First-principles data

* C12H15F3N4O2Sn in P-1: r²SCAN+rVV10 shifted to the HSE06 gap refractive index in the long-wavelength limit 1.67, electronic contribution to the dielectric constant 2.79, real part of the complex refractive index at 589 nm 1.70, long-wavelength birefringence 0.152, birefringence at 589 nm 0.165, Abbe number 38